| Formula | Symmetry | Functional | Result |
|---|---|---|---|
| Y2Ni12P7 | P-6 | r2SCAN+rVV10 | bulk modulus 191 GPa |
| tetragonal CoGeTeO₆ | P4̄2₁m, no. 113 | r2SCAN+U | formation energy -1.37 eV/atom |